First-principles data

r2SCAN+U+rVV10 gives F4V (P2_1/c) a hole mass (along c) of 3.9 m_e and a hole mass (along b) of 45 m_e.
r2SCAN+rVV10 predicts that AtGdSe (Pmmn) has a hole mass (along c) of 0.69 m_e, a hole mass (along b) of 0.87 m_e and a hole mass (along a) of 1.1 m_e.
r2SCAN+rVV10 predicts that Cd2Sn2As3P (C2) has a hole mass (at 5° from a) of 0.20 m_e, a hole mass (at 5° from the normal to the ab plane) of 0.40 m_e and a hole mass (along b) of 0.41 m_e.
r2SCAN+rVV10 gives ordered Rb1.5Na0.5S (Ibam) a hole mass (along c) of 3.1 m_e, a hole mass (along a) of 4.8 m_e and a hole mass (along b) of 14 m_e.
r2SCAN+U gives BaF6KV (P3m1) a hole mass (in the ab plane) of 13 m_e.
r2SCAN+rVV10 predicts that AsBr6LiTl2 (R-3) has a hole mass (in the ab plane) of 1.9 m_e and a hole mass (along c) of 2.7 m_e.
r²SCAN gives Cs3F6RbTl2 (C2/m) a hole mass (along b) of 2.5 m_e and a hole mass (along c) of 8.9 m_e.
r2SCAN+rVV10 gives Sn4GeS6 (Cc) a hole mass (along a) of 0.83 m_e, a hole mass (along b) of 4.5 m_e and a hole mass (normal to the ab plane) of 5.0 m_e.
r²SCAN predicts that BN2Nd (R-3c) has a hole mass (in the ab plane) of 1.4 m_e and a hole mass (along c) of 1.2 m_e.
r²SCAN gives Cu2In2O5 (P2/c) a hole mass (along c) of 2.9 m_e, a hole mass (along b) of 12 m_e and a hole mass (normal to the bc plane) of 39 m_e.
r2SCAN+rVV10 gives AgAlGeSe4 (I-4) a hole mass (in the ab plane) of 1.3 m_e and a hole mass (along c) of 2.4 m_e.
r2SCAN+U gives BiNi2O6Sc (R3) a hole mass (in the ab plane) of 5.9 m_e and a hole mass (along c) of 4.0 m_e.
r2SCAN+rVV10 gives Br2Rh2SeTe (Cm) a hole mass (at 12° from a) of 0.80 m_e, a hole mass (along b) of 2.1 m_e and a hole mass (at 12° from the normal to the ab plane) of 2.5 m_e.
r2SCAN+rVV10 predicts that C18H15ClN2 (P-1) has a hole mass (at 17° from [01−1]) of 2.0 m_e, a hole mass (at 13° from [1−1−1]) of 9.6 m_e and a hole mass (at 22° from [110]) of 40 m_e.
r2SCAN+U+rVV10 predicts that Br8Fe2RbSn (P1) has a hole mass (along [110]) of 3.9 m_e and a hole mass (at 2° from [1−10]) of 5.0 m_e.
r2SCAN+rVV10 predicts that K2MgPo4Sn (I-42m) has a hole mass (in the ab plane) of 0.65 m_e and a hole mass (along c) of 0.72 m_e.
r2SCAN+rVV10 predicts that Cl8Cs4NaRb3 (R-3m) has a hole mass (in the ab plane) of 5.5 m_e and a hole mass (along c) of 5.6 m_e.
r2SCAN+rVV10 predicts that Ca2Cl6Hg (C2/m) has a hole mass (at 13° from c) of 1.3 m_e, a hole mass (at 13° from the normal to the bc plane) of 2.4 m_e and a hole mass (along b) of 2.5 m_e.
r2SCAN+rVV10 gives Al2RaSe4 (I422) a hole mass (in the ab plane) of 2.5 m_e and a hole mass (along c) of 0.93 m_e.
r²SCAN predicts that KBi3O4Cl2 (Amm2) has a hole mass (along b) of 1.7 m_e, a hole mass (along c) of 5.1 m_e and a hole mass (along a) of 7.1 m_e.
r²SCAN gives AgO9Pu2Rb3 (P-3m1) a hole mass (in the ab plane) of 6.2 m_e and a hole mass (along c) of 3.5 m_e.
r²SCAN gives F2K (C2) a hole mass (along b) of 5.8 m_e.
r²SCAN predicts that AgFO (P-1) has a hole mass (at 14° from the normal to the ac plane) of 0.78 m_e and a hole mass (at 12° from a) of 1.2 m_e.
r2SCAN+rVV10 gives NaSrI3 (P-6) a hole mass (in the ab plane) of 1.6 m_e and a hole mass (along c) of 3.0 m_e.
r²SCAN predicts that Cs2RbRuO4 (C2) has a hole mass (along a) of 6.3 m_e, a hole mass (normal to the ab plane) of 27 m_e and a hole mass (along b) of 42 m_e.
r2SCAN+U gives KCeCu2Cl8 (P-1) a hole mass (along a) of 2.9 m_e and a hole mass (at 9° from c) of 25 m_e.
r2SCAN+rVV10 gives Cl6GaNaRb2 (P-3m1) a hole mass (in the ab plane) of 1.9 m_e and a hole mass (along c) of 9.5 m_e.
r2SCAN+rVV10 predicts that Br2DyErO2 (P4mm) has a hole mass (in the ab plane) of 2.2 m_e and a hole mass (along c) of 1.1 m_e.
r²SCAN predicts that wolframite-type InVO4 (P2/c) has a hole mass (at 7° from a) of 0.79 m_e, a hole mass (at 7° from the normal to the ab plane) of 2.6 m_e and a hole mass (along b) of 6.0 m_e.
r2SCAN+rVV10 gives CsGeS4Y (P2_1/m) a hole mass (along b) of 0.42 m_e and a hole mass (along a) of 7.7 m_e.
r²SCAN predicts that F6IrTl (R-3) has a hole mass (in the ab plane) of 9.6 m_e and a hole mass (along c) of 7.6 m_e.
r²SCAN gives N6SnSr7 (Pbcn) a hole mass (along c) of 4.9 m_e, a hole mass (along b) of 8.7 m_e and a hole mass (along a) of 10 m_e.